FrK2Au3Bi2 (R-3m) / PET-MAD-S 1.6 (machine-learned potential) / Hill-averaged shear modulus GH 9.68 GPa / Young's modulus (Voigt–Reuss–Hill average) 24.86 GPa / elastic tensor component C11 29.25 GPa / elastic tensor component C12 13.00 GPa / elastic tensor component C13 14.47 GPa / elastic tensor component C33 30.72 GPa
monoclinic Cs4CrSe3S (#8) / r2SCAN / net magnetization 0.22 μ_B/atom
UPt3 (P63/mmc) / MVS / net magnetization 0.50 μ_B/atom
monoclinic CaMnGe2O7 (#5), Pb substituting for Ge, 1-in-6 replacement / r2SCAN / ΔE_sub 3.51 eV
Hf2ZrS4Te2 (C2/m), sheet, 1 layer / rVV10 / ionisation energy 5.09 eV
Sc4SiTe3 (I4/mmm), Se substituting for Te (site 1 of 2), 1 in 15 / r2SCAN+rVV10 / DOS within ~0.4 eV of EF 0.442 states/eV per atom
monoclinic K2SnBr4 (#12), (001) surface plane, d_slab = 15.7 Å / HSE06 / mean nearest-neighbor separation 3.056 angstrom / slab thickness between the outermost nuclei 13.34 angstrom / shortest interatomic distance d_min 2.887 angstrom
hexagonal La6GaSb2 (#189), (10-10) surface plane, d_slab = 22.1 Å / r2SCAN / γ_surf 0.78 J m-2
tetragonal Ta4AlSi (#97), (100) surface plane, d_slab = 9.3 Å / MACE-MPA-0 (machine-learned potential) / γ_surf 2.52 J m-2
cubic Po4S5O3 (#215) / LDA / DOS within ~0.4 eV of EF 0.203 states/eV per atom / highest Gamma-point phonon wavenumber of the calculated cell 313.4 1/cm
monoclinic Mg3Se2S (#6) / AM05 / CBM effective mass 0.22 mₑ
Mg2PbS3, (11-20) film, approximately 8 Å thick, indexed in the ordered unit cell, with Hg on the outermost Pb sites / HSE03 / ionisation energy 6.30 eV
tetragonal Ti2MoSb (#123), (110) surface plane, d_slab = 12.0 Å / WC / WF 4.39 eV
tetragonal Cs2TeCl4Br2 (#139), neutral Cs vacancy, vs. pure elements, 36 atoms/cell / SevenNet-l3i5 (machine-learned potential) / energy of formation 3.69 eV
tetragonal Fe2B (#140), (100) surface plane, d_slab = 10.0 Å / SevenNet-0 (machine-learned potential) / γ_surf 3.00 J m-2
monoclinic MgZn3SeTe3 (#8), (010) surface plane, d_slab = 4.3 Å / HSE06 / mean nearest-neighbor separation 2.503 angstrom / slab thickness between the outermost nuclei 3.062 angstrom / shortest interatomic distance d_min 2.386 angstrom